First-principles data

LaPd2In (space group Pmma) / DFT-r2SCAN / mean Bader basin volume (La): 22.4 Å³ / mean Bader basin volume (Pd): 19.9 Å³ / mean Bader basin volume (In): 26.4 Å³